Compound, Space group, Case, Functional, Remark, Work function φ [eV]
Sn3TeSe8, -, "I replacing Se (next to 3 Sn) in a sheet, on 1 of 24 sublattice sites", HSE06 hybrid DFT, -, 4.94
Ge2Si7C, R3m, "(11-20) surface, 5.6 Å film", r2SCAN meta-GGA, -, 5.11
HfMoGe, #62, "(100) face, film 13.9 angstroms in thickness", vdW-DF2, -, 3.03
NiCuIn4, -, "(101) slab, ~7 Å thick ({111} of the parent cubic lattice)", r2SCAN meta-GGA, -, 4.22
Ta5W4Pt, #123, "(110) face, film 9.1 angstroms in thickness", HSE06 hybrid DFT, -, 4.83
CoPt3Ni2, #12, "(100) face, film 12.9 angstroms in thickness", MS1, -, 4.98
HfWN, #156, "(11-20) face, film 7.8 angstroms in thickness", r2SCAN meta-GGA, -, 3.34
Ni4S, #114, "(001) face, film 10.0 angstroms in thickness", DFT (PBEsol), -, 4.56
VMo2, Cmcm, "(010) surface, 13.0 Å film", GAM, -, 4.39
YRu2CP, #63, "(100) face, film 7.5 angstroms in thickness", SOGGA, -, 4.06
PdTeSe, #11, "(010) face, film 11.7 angstroms in thickness", HSE06 hybrid DFT, -, 5.14
HfNb2Se6, -, "Sb substituting for Nb in a sheet, 1 in 6", HSE06 hybrid DFT, -, 5.39
TiMnRhGe, #216, "(110) face, film 6.3 angstroms in thickness", DFT (PBEsol), -, 4.52
Ta2RuPt, #12, "(001) face, film 4.8 angstroms in thickness", DFT (PBEsol), -, 4.99
Zr4FeAg, -, "(110) slab, ~9 Å thick", r2SCAN meta-GGA, -, 3.20
RuN2, #58, "(001) face, film 4.0 angstroms in thickness", optPBE-vdW, -, 4.09
NbW3Mo2, #74, "(110) face, film 4.0 angstroms in thickness", r2SCAN meta-GGA, -, 4.15
LaYAgZn, #99, "(110) face, film 7.7 angstroms in thickness", r2SCAN+SOC, -, 3.21
Zr2ZnAl, #139, "(100) face, film 10.7 angstroms in thickness", TASK, -, 3.53
Zr2AlSi2, -, "(100) slab, roughly 8 angstroms thick, using the ordered phase's crystallographic axes", DFT (PBEsol), -, 4.23
TiRh6Al5, #65, "(010) face, film 12.6 angstroms in thickness", DFT-LDA, -, 5.15
Pd3NiSb8, #148, "(0001) face, film 11.1 angstroms in thickness", r2SCAN meta-GGA, -, 4.53
ZrNi5B2, Immm, "(100) surface, 8.4 Å film", HISS, -, 4.37
Sr2CuGaO3S, P4/nmm, "(100) surface, 3.8 Å film", r2SCAN meta-GGA, -, 3.37
ZnMoF6, C2/m, "sheet, 2 layers", DFT-LDA, -, 6.21
Mn2Zr2CGe2, I4/mmm, "(100) surface, 3.8 Å film", r2SCAN meta-GGA, -, 3.73
Rh2InSn, -, "(100) slab, approx. thickness: 9 Å, orientation: {110} (parent cubic basis), substitution: Mg for outermost In", DFT (PBEsol), -, 4.45
CoAl3, #136, "(100) face, film 12.4 angstroms in thickness", DFT (PBEsol), -, 4.26
Ta2W3Mo2, #166, "(0001) face, film 12.9 angstroms in thickness", DFT (PBEsol), -, 4.16
FeCo4Pt, #191, "(10-10) face, film 13.8 angstroms in thickness", DFT (PBEsol), -, 4.45
TaWS2Se2, -, freestanding sheet, DFT (PBEsol), doubtful, 5.73
LaAu2GaSn, #129, "(100) face, film 9.1 angstroms in thickness", HSE06 hybrid DFT, -, 4.10